At the r2SCAN level, BaYInO4 [P21/c] shows an E_hull of 0.0 meV atom⁻¹, an energy of cohesion of 5.72 eV per atom and a density ρ of 6.26 g/cm^3.
According to r2SCAN, Al2W3O12 [Pbcn] has an E_hull of 12 meV atom⁻¹, an energy of cohesion of 6.43 eV per atom, a density ρ of 5.06 g/cm^3 and a formation energy with SOC of -2.585 eV per atom. When it is measured, the density is 5080 kg/m³.
At the r2SCAN level, SD-Li₂PO₂N shows an E_hull of 0.0 meV atom⁻¹, an energy of cohesion of 4.89 eV per atom and a density ρ of 2.65 g/cm^3.
According to r2SCAN+rVV10, Sr₂Hf₃S₈ [No. 12] has an E_hull of 33 meV atom⁻¹, an energy of cohesion of 5.75 eV per atom, a density ρ of 4.90 g/cm^3 and a formation energy with SOC of -2.014 eV per atom.